DFT results

| crystal | space group | system | theory | remark | result |
|---|---|---|---|---|---|
| Pm-3m Ti3AlC(100) on Pm-3m LaAlO3(110) | - | - | r2SCAN+rVV10 with HSE06 band edges | this method failed a lab check: a barrier's change between two metals on one substrate | n-type Schottky barrier 0.437 eV; p-type Schottky barrier 4.43 eV |
| InP0.0625Sb0.9375/Cd0.5625Mg0.4375Te heterojunction on MgTe(110) | - | - | HSE06 with spin–orbit coupling | this method failed a lab check: barrier for electrons | electron barrier from InP0.0625Sb0.9375 into Cd0.5625Mg0.4375Te 0.862 eV |
| ML zirconium trisulfide in contact with molybdenum(111) | - | - | r2SCAN+rVV10 | the sheet didn't stay whole | ideal work of separation (unrelaxed) 5.25 J/m^2; interfacial spacing 1.47 Å; contact work function 4.08 eV; E_vac(with sheet) − E_vac(without sheet) 0.616 eV |
| gold(110) [Fm-3m] deposited on InGa3N4(010) [Cm] [wurtzite (11-20)] | - | - | r2SCAN+rVV10 | this method failed a lab check: work of separation | ideal work of separation (W_sep) 1.49 J/m^2 |
| I41md NbP(103) on Fm-3m RbF(100) | - | - | r2SCAN+rVV10 | this method failed a lab check: work of separation | ideal work of separation (W_sep) 0.460 J/m^2 |
| Fm-3m Pd(110) on R-3m NaInSe2(10-14) | - | - | r2SCAN+rVV10 | - | shortest nearest-neighbor distance across the interface 2.41 Å; interfacial dipole shift 0.760 eV |
| vertical Mo0.5W0.5S2/PtSeS heterostructure of monolayers | - | - | r2SCAN+rVV10 | - | binding energy Eb 16.0 meV/Å^2; interlayer spacing 3.36 Å; dipole-induced potential step at the interface -0.0340 eV |
| FeGa3Mn4 | #162 | (10-11) facet | r2SCAN meta-GGA | - | E_vac − EF 4.3 eV |
| tantalum dioxide (100) [P4_2/mnm]/BaMg2P2(0001) [P-3m1] contact | - | - | r2SCAN+rVV10 with HSE06 band edges | this method failed a lab check: a barrier's change between two metals on one substrate | n-type Schottky barrier 1.14 eV; p-type Schottky barrier 0.620 eV |
| Al0.1875Ga0.8125N/GaN on GaN(0001) | - | - | HSE06 with spin–orbit coupling | this method failed a lab check: barrier for holes | hole barrier from Al0.1875Ga0.8125N into GaN -0.138 eV |
| In0.1875Al0.5Ga0.3125N/GaN on In0.1875Al0.8125N(0001) | - | - | HSE06 with spin–orbit coupling | this method failed a lab check: barrier for holes | hole barrier from In0.1875Al0.5Ga0.3125N into GaN -0.130 eV |
| O2RaZn | #152 | - | r2SCAN meta-GGA | - | B0 88 GPa |
| Fd-3m LaPt2(111) on P63/mmc Ru(0001) | - | - | r2SCAN+rVV10 | - | ideal work of separation (W_sep) 3.53 J/m^2; shortest nearest-neighbor distance across the interface 2.71 Å; ΔΦ (LaPt2 relative to Ru) -1.17 eV |
| monolayer SnS2 on VSe2 | - | - | r2SCAN+rVV10 | - | ideal work of separation (unrelaxed) 0.243 J/m^2; interfacial spacing 3.41 Å; contact work function 5.23 eV; E_vac(with sheet) − E_vac(without sheet) 0.0588 eV |
| Si2CN4(100) [Aea2]/SrMg2Sb2(0001) [P-3m1] junction | - | - | r2SCAN+rVV10 with HSE06 band edges | - | hole barrier from Si2CN4 into SrMg2Sb2 -2.19 eV; electron barrier from SrMg2Sb2 into Si2CN4 2.28 eV |
| copper antimony disulfide (001) [Pnma]/K2HgO2(001) [I4/mmm] junction | - | - | r2SCAN+rVV10 with HSE06 band edges | - | hole barrier from CuSbS2 into K2HgO2 0.173 eV; electron barrier from K2HgO2 into CuSbS2 -1.47 eV |